First-principles data

1. a free-standing (0001) film of 6 cation layers cut from wurtzite (P63mc) GaN, bare: LDA on r2SCAN+rVV10 geometries (remark: not checked against measurements; unsure, as the film's gap is nearly or fully closed in r2SCAN+rVV10) vacuum level at the polarization's positive face minus that at its negative face -2.37 eV
2. gaseous LaOF, name: fluorooxolanthanum: B2GP-PLYP-D3(BJ)//ωB97X-D3(BJ) (remark: not checked against measurements; the ion may have a lower form) adiabatic electron affinity 0.80 eV, anion vertical detachment energy 0.91 eV
3. surface reaction Mo(NH)F(ads) → Mo(NH)(ads) + F(ads) on the Mo/N-terminated (001) plane of β-Mo2N: optB88-vdW//rev-vdW-DF2 (remark: the same calculation in rev-vdW-DF2 missed its lab check) activation barrier from the adsorbed reactant 1.23 eV
4. 2×1-reconstructed silicon (001) surface passivated with hydrogen, reaction GeH3SiH3(g) + H* → SiH3* + GeH4(g) (exchange with a surface group; the two bonds swap partners) at a surface Ge atom next to Ge, A_cell = 2.36 nm²: HSE06-D3(BJ)//r2SCAN+rVV10 with a ωB97M-V cluster correction (remark: not checked against measurements) adsorption energy before reaction (negative if bound) -0.49 eV, reaction energy (from the separated reactants to the separated products) -0.35 eV, reaction energy (from the separated reactants to the adsorbed products, before desorption) -0.58 eV, desorption energy of the gaseous product 0.23 eV
5. 2D In2S3 monolayer of the α-In2Se3 structure type, at +1% biaxial strain, in a form with sixfold metals and the middle anion centred (AbCaB), on the polar form's lattice: GGA-PBEsol (remark: not checked against measurements) energy relative to the polar form 55.75 meV per 5-atom cell
6. polar orthorhombic (Pca21) ZrO2 with Ga on 3.12% of the cation sites and Ta on 3.12% of the cation sites, unstressed, one Zr30GaTaO64 special quasi-random structure, single-domain, long axis labelled 1, positive 3 along the polarization relative to the fluorite parent phase: DFT-LDA (remark: not checked against measurements) piezoelectric constant e33 -1.87 C/m², piezoelectric constant e31 -1.53 C/m², piezoelectric constant e32 -1.87 C/m², piezoelectric constant e15 -0.23 C/m², piezoelectric constant e24 0.82 C/m²
7. gaseous tetrakis(diethylamido)hafnium (Hf(NEt2)4), C atom (bonded to 2 H, N and C; one of 8 alike), isolated gas-phase molecule: PBEsol ΔSCF on r2SCAN+rVV10 geometries (remark: its lab check passed, but lacked some of these elements) core-level C 1s binding energy (from the vacuum level, calibrated to one measured line) 290.62 eV, core-level C 1s binding-energy shift (relative to C bonded to 4 H in gaseous CH4) -0.22 eV
8. an extra Hf atom in amorphous W2N, relaxed from the largest voids, mean over sites: RPBE on r2SCAN geometries (remark: the same calculation in r2SCAN missed its lab check; a learned potential made the glass; single hops understate the barrier to diffusion) barrier of the easiest single hop 1.94 eV, solution energy at the easiest hop's saddle (against bulk Hf) 0.77 eV
9. CoSi (cobalt monosilicide) (#198), freestanding 0.44 nm thick membrane with (100) surface orientation, made, 8 atomic planes, Co/Si-terminated top and bottom, each cut 0.87 Å above the next Co/Si plane, 300 K, J ∥ higher-σ in-plane <100> axis: RPBE on rescaled r2SCAN geometries (remark: not checked against measurements; the relaxation wasn't fully converged; functionals differ widely on its moments; a lower magnetic state may have been missed) ballistic conductance per width (Fermi level shifted by -0.2 eV) 2.38 G₀/nm, ballistic conductance per width (Fermi level shifted by -0.1 eV) 1.77 G₀/nm, ballistic conductance per width (Fermi level shifted by +0.1 eV) 1.99 G₀/nm, ballistic conductance per width (Fermi level shifted by +0.2 eV) 2.62 G₀/nm
10. first intermediate (IM1) of the aqueous GaCl2(H2O)-AsH2 + HCl reaction (Ga–As cleavage, GaAs cluster model), 3 further explicit waters, etchant at 1 mol/L, its parts already together, a path on which the metal first binds the new group; at this point: with the bond whole and a new group other than water on the metal: B3LYP-D4/C-PCM Ga-As distance (bond to the leaving group) 2.435 Å
11. polar orthorhombic HfO2 with Zr substituting for 50% of the cations, zero pressure, one Hf16Zr16O64 SQS: r2SCAN+rVV10 volume per cation site 33.49 Å³, mean polar displacement of the anions from their fluorite sites 0.288 Å
12. short-circuited CoAl(001)/AlN(0001)/CoAl(001) capacitor with a wurtzite film and Al-terminated electrodes, 8 cation layers, CsCl-type CoAl pseudomorphic to the film, single ferroelectric domain, abrupt junctions: LDA on r2SCAN+rVV10 geometries (remark: the same calculation in HSE06 missed its lab check) electron barrier (interface that the polarization points away from) 1.45 eV, electron barrier (interface that the polarization points toward) 2.48 eV, hole barrier (interface that the polarization points away from) 2.90 eV, hole barrier (interface that the polarization points toward) 1.87 eV